DFT-LDA predicts that the point defect Li_Hg (next to 3 S and 1 Te) in ordered HgS0.5Te0.5 (R3m) (1 out of 14) has a substitution energy of -1.60 eV.
DFT (PBE) gives a sheet of Ta2Mo2O11 (R-3m) (1 layer) a theoretical band gap of 2.68 eV.